DFT results

Compound & Symmetry & Functional & Result \\
\hline
Fr4O5At & I4, No. 79 & r2SCAN+rVV10 shifted to the HSE06 gap & n∞ 1.97; high-frequency dielectric constant ε∞ 3.89; n at 589 nm 2.09; zero-frequency electronic birefringence Δn(0) 0.127; Δn(589 nm) 0.424; direct absorption edge (α = 1 μm⁻¹) 1.68 eV \\
CuInBr4 & P-42c, No. 112 & DFT-HSE06 & theoretical smallest direct gap 2.57 eV; theoretical band gap with SOC 2.55 eV \\
Cu4AlS4 & I-42m, No. 121 & DFT-r2SCAN & ρλ figure of merit along the worst transport axis 22.6 ×10⁻¹⁶ Ω m² \\
Ti5Co4Cu & P4/mmm, No. 123 & DFT-r2SCAN & theoretical VBM–CBM gap 0.00 eV \\